gas-phase protonolysis TS for VCl4 + N2H4 → V(NH2NH)Cl3 + HCl, doublet path | ωB97X-D3(BJ) | breaking V–Cl bond length 3.68 Å | breaking-bond V-Cl MBO 0.06 | breaking H–N bond length 1.15 Å | breaking-bond H-N MBO 0.61 | length of the developing vanadium–nitrogen bond 1.97 Å | MBO of the forming V–N bond 1.36